Q: What does DFT-HSE06 give for ZnMoN$_2$ in R3m, rhombohedral?
A: The computed band gap is 0.6 eV.

Task: estimate the DFT-r2SCAN result for CoPd$_5$Ge$_3$ in R3m, rhombohedral.
Answer: magnetization M 0.1 μ_B/atom